DFT results

Ti in place of Al at the 180° domain wall on (10-10) in wurtzite AlN, the zigzag inversion boundary IDB*, charge +1, one defect per 93 Å² of wall, wall moving held flat / LDA on r²SCAN+rVV10 geometries (remark: not checked against measurements) / energy barrier for moving the defect-free domain wall over the same wall area 2.976 eV